Calculations on NdSiS3 (P21/c) with HSE06 (remark: 4f levels left out) yield a theoretical band-gap energy of 3.02 eV.
Calculations on ordered Mg0.5Cd0.25Zn0.25O (Pmn21) with r2SCAN yield a theoretical band-gap energy of 2.04 eV.